crystal  symmetry  case  method  remark  surface energy per unit area [J/m2]  measured
hexagonal SnMn3  P6_3/mmc  (0001) slab, 6.5 Å thick film  r2SCAN  doubtful: it includes the strain energy of another functional's geometry  0.62  -
α-PbO2-type titanium(IV) oxide  -  (100) slab, 6.8 Å thick film  PBEsol  -  1.28  TiO2 (rutile, P42/mnm): mean surface energy 2.2 J/m² (anhydrous surface)
AgAl  R-3m  (11-20) surface, 5.9 Å film  PBE  -  0.79  -
rhombohedral InAlSbBi  R3m  (11-20) slab, 6.9 Å thick film  SCAN  doubtful: it includes the strain energy of another functional's geometry  0.51  -
rutile HfO2  P42/mnm  (100) surface, 9.6 Å film  PBEsol  -  1.41  -
nickel  -  (001) slab, 5.2 Å thick film  PBE  doubtful: it includes the strain energy of another functional's geometry  2.26  Ni (Fm-3m): mean surface energy 2.28 J/m² (crystal-vapor)
clinoenstatite-type magnesium metagermanate  -  (001) slab, 7.6 Å thick film  vdW-DF2  doubtful: it includes the strain energy of another functional's geometry  1.38  -
tetragonal PdFeSrGe2  I-4m2  (100) slab, 8.5 Å thick film  MACE-MPA-0 (machine-learned potential)  -  1.02  -
orthorhombic AlPdTiAs  Pmn2_1  (100) slab, 5.4 Å thick film  PET-MAD-S 1.6 (machine-learned potential)  -  1.27  -
rock-salt nickel monoxide  -  (110) slab, 4.3 Å thick film  optB86b-vdW  doubtful: it includes the strain energy of another functional's geometry  1.08  -
tetragonal NbSiAs  P4/nmm  (100) slab, 13.9 Å thick film  r2SCAN  doubtful: it includes the strain energy of another functional's geometry  1.96  -
trigonal GaInSb2  P3m1  (11-20) slab, 6.8 Å thick film  PET-OMat-S+D3(BJ) (machine-learned potential)  -  0.53  -
monoclinic InSc2N3  P2_1/m  (100) slab, 11.1 Å thick film  PBEsol  -  2.50  -
Ga4AlP5  Imm2  (100) surface, 3.9 Å film  PBE  -  0.61  -
rhombohedral Fe6LiGe4  R-3m  (0001) slab, 19.1 Å thick film  r²SCAN+rVV10  doubtful: it includes the strain energy of another functional's geometry  1.73  -
tetragonal ZnMg3O4  I4/mmm  (100) slab, 10.7 Å thick film  LDA  doubtful: it includes the strain energy of another functional's geometry  1.35  -
orthorhombic iridium monosilicide  -  (100) slab, 11.1 Å thick film  PBE  doubtful: it includes the strain energy of another functional's geometry  2.51  -
hexagonal tungsten dinitride  P-6m2  (11-20) slab, 7.2 Å thick film  PBEsol  -  3.76  -
monoclinic TiLuO3Cl  C2/m  (100) slab, 9.5 Å thick film  CHGNet 0.3.0+D3(BJ) (machine-learned potential)  -  1.06  -
rhombohedral zinc tin nitride  R3m  (11-20) slab, 10.2 Å thick film  PBE  -  1.16  -
CuAu-type BiNa  -  (110) slab, 4.9 Å thick film  PBE  -  0.23  -
W3Mo  Immm  (010) surface, 4.5 Å film  EAM (force field)  -  2.44  -
rock-salt strontium monotelluride  Fm-3m  (110) slab, 4.7 Å thick film  PBE  -  0.51  -
rock-salt TiN  Fm-3m  (001) surface, 8.5 Å film  PET-OMAD-S (machine-learned potential)  -  1.35  -
rhombohedral AlInCTe  R3m  (11-20) slab, 5.4 Å thick film  PBEsol  -  0.62  -
GeAs  I4mm  (100) surface, 16.8 Å film  PET-MAD-S 1.6 (machine-learned potential)  -  0.56  -
BaFe2P2O8  P-1  (100) surface, 8.1 Å film  vdW-DF-C09  doubtful: it includes the strain energy of another functional's geometry  0.78  -
vacancy-ordered double perovskite rubidium hexabromostannate(IV)  -  (111) slab, 18.4 Å thick film  MACE-MPA-0 (machine-learned potential)  -  0.04  -
tetragonal Au2Mn  I4/mmm  (110) slab, 9.4 Å thick film  SevenNet-l3i5 (machine-learned potential)  -  0.77  -
monoclinic TiHfSi2  P2_1/m  (010) slab, 7.4 Å thick film  PBEsol  -  2.11  -
Mn3Ga  P63/mmc  (0001) surface, 8.1 Å film  PET-OMat-S (machine-learned potential)  -  1.66  -
orthorhombic W2VCN2  Amm2  (010) slab, 8.5 Å thick film  PET-OMat-S (machine-learned potential)  -  2.56  -